First-principles data

1. SiMe2Cl2 adsorbed on bare RuAl(110), coverage 1.00 per nm², intact: vdW-DF2 (remark: the same calculation in r2SCAN+rVV10 missed its lab check; at best metastable, as a reacted form is lower in r2SCAN+rVV10) electronic adsorption energy ΔE<sub>ads</sub>, exothermic negative -0.51 eV
2. gas-phase ion-pair formation e⁻ + Ag(Me-amd) → Ag⁺ + Me-amd⁻ + e⁻, Me-amd: N,N'-dimethylacetamidinato: PBE0-D3(BJ)//ωB97X-D3(BJ) (remark: not checked against measurements) thermochemical threshold at 0 K 7.81 eV
3. the gas-phase dissociative ionization e⁻ + Mn(O2CH) → Mn⁺ + O2CH + 2 e⁻: r²SCAN-D4//ωB97X-D3(BJ) (remark: not checked against measurements) thermochemical threshold at 0 K 10.99 eV
4. reaction 3 Mo(C6H6)2(g) + 2 SiH3Cl(g) → Mo3Si(s) + 6 C6H6(g) + SiCl2(g) + 3 H2(g): ωB97M(2) with measured sublimation enthalpies and rev-vdW-DF2's formation energy of the solid (remark: the same calculation in ωB97M-V missed its lab check) change in enthalpy on reaction, ΔH, at 298 K -3.81 eV
5. gas-phase reaction B(NEt2)3 → B(NHEt)(NEt2)2 + C2H4: r²SCAN-D4//PBE0-D3(BJ) (remark: not checked against measurements) single-step barrier height in enthalpy at 298 K 285.9 kJ/mol
6. theta-Al<sub>2</sub>O<sub>3</sub> [C2/m, #12], complex of a substitutional F impurity at the O site and H in an interstitial position, in its lowest form at each charge: DD-r²SCAN (remark: the pair may not be bound; not checked against measurements) (0/+2) charge transition level above the VBM 4.81 eV, pressure coefficient of ε(+2/0) − E<sub>V</sub> 4 meV/GPa, pressure derivative of the (+2/0) level depth below the conduction-band minimum 41 meV/GPa
7. gaseous RuFCl3, name: trichlorofluororuthenium: ωB97M-V//ωB97X-D3(BJ) proportion of Ru 4d character in the extra electron's orbital in the optimised anion structure 81 %, proportion of Ru 5s character in the extra electron's orbital in the optimised anion structure 10 %, proportion of Cl 3p character in the extra electron's orbital in the optimised anion structure 5 %, RMS orbital radius of the additional electron in the relaxed negative ion 1.2 Å
8. gas-phase dissociative electron attachment e⁻ + Me2S2 → CH3SS + CH3⁻, parent molecule: dimethyl disulfide: r²SCAN-D4//ωB97X-D3(BJ) (remark: not checked against measurements) thermochemical threshold at 0 K 2.30 eV
9. detachment of the C(CHCH<sub>3</sub>)CHCHCHCH ring from Co(cyclo[C(CHCH<sub>3</sub>)CHCHCHCH])* on Co(0001), with both the ring and Co remaining adsorbed: optB88-vdW//rev-vdW-DF2 (remark: this method puts whole depositions too far uphill) energy change of the surface reaction, each species adsorbed on its own -0.15 eV
10. Rh atom occupying an Ta site in amorphous Ta<sub>36</sub>Si<sub>14</sub>N<sub>50</sub>, mean over sites: RPBE on r²SCAN geometries (remark: not checked against measurements; a learned potential made the glass; only 1 site gave a value) substitutional energy with respect to bulk rhodium and bulk tantalum 1.07 eV
11. single gas-phase pair of neutral Mg and Cu atoms, lowest electronic state found, positive if the Cu end is positive: scalar-relativistic r²SCAN dipole at 0.45 Å internuclear separation 0.78 D, dipole at 0.5 Å internuclear separation 1.03 D, dipole at 0.6 Å internuclear separation 1.58 D, dipole at 0.7 Å internuclear separation 2.77 D, dipole at 0.8 Å internuclear separation 0.49 D, dipole at 0.9 Å internuclear separation -0.38 D
12. single F atom inserted into amorphous Ta<sub>36</sub>Si<sub>14</sub>N<sub>50</sub>, in one cell, at the highest saddle of the easiest endless path, with nearby atoms Si 1.88, Ta 2.07, Si 2.16 Å away, without zero-point energy: RPBE on rescaled r²SCAN geometries (remark: not checked against measurements; for H in metallic glasses such barriers are mostly above the measured ones; a learned potential made the glass) overall activation barrier per atom for permeation from F<sub>2</sub> in the gas phase -1.06 eV, E<sub>a</sub> for diffusion 2.43 eV
13. AlBrI<sub>2</sub>⁻(g) → AlI<sub>2</sub>(g) + Br⁻(g): ωB97M-V//ωB97X-D3(BJ) (remark: not checked against measurements) ΔE<sub>diss</sub>(0 K) 2.49 eV
14. amorphous 3:1:1 indium-gallium-zinc oxide, In atom (bonded to 5 O; 3.07 Å from the defect) at interstitial H (charge +1; as a hydroxyl; nearest metals In at 2.4 Å, In at 2.5 Å, In at 2.6 Å, Ga at 3.1 Å and In at 3.1 Å): r2SCAN (remark: such values missed their lab check, which had only other elements; a learned potential made the glass) ¹¹⁵In C_Q -212 MHz, electric field gradient asymmetry parameter 0.62
15. gas-phase dissociative ionization e⁻ + Si(O)MeF → Si(O)Me⁺ + F + 2 e⁻: r²SCAN-D4//ωB97X-D3(BJ) (remark: not checked against measurements) thermochemical threshold at 0 K 14.56 eV
16. amorphous In-Ga oxide (In:Ga = 1:2), Ga atom (with a share of the trapped electrons; neighbours O at 1.87, 1.87 and 1.89 Å; nearest metal In at 2.49 Å; 1.61 Å from the defect) at an O vacancy (charge 0; the missing O was bonded to 1 In and 2 Ga; nearest metals Ga at 1.6 Å, Ga at 1.8 Å, In at 2.2 Å, Ga at 3.2 Å and Ga at 3.5 Å): LAK ΔSCF on r²SCAN geometries (remark: not checked against measurements; a learned potential made the glass) Ga 2p core-level binding energy shift relative to the Ga average in the defect-free film -0.05 eV